{"compound": "amorphous In-Ga-Zn oxide (In:Ga:Zn = 4:1:1)", "system": "O atom (bonded to 1 In and 3 Zn; 3.80 Å from the defect) at interstitial H (charge -1; as a hydroxyl; nearest metals Zn at 2.5 Å, In at 2.5 Å, In at 2.7 Å, In at 2.8 Å and In at 3.0 Å)", "method": "LAK on r²SCAN geometries", "remark": "such values missed their lab check; a learned potential made the glass; metals trap two of the electrons, and in HSE06 such forms are almost never as stable as charge +1; includes a lasting rearrangement of the glass", "NQCC C_Q for ¹⁷O [MHz]": -2.15}